DFT results

* tetragonal NbW7 (space group P4/mmm): Ziman's formula (on r2SCAN's electron-phonon coupling, with PBEsol's spin-orbit correction) temperature coefficient of the phonon-limited resistivity at 300 K (r2SCAN, with any spin-orbit correction) 0.372 % per K